First-principles data

Crystal  Symmetry  System  Theory  Remark  E_f − E_f(P_Ru) [eV]
ruthenium monoaluminide (RuAl)  Pm-3m, #221  P on Al's site near Al on Ru's site  GGA-PBEsol  not checked against measurements; may not be converged with the cell's size  -1.33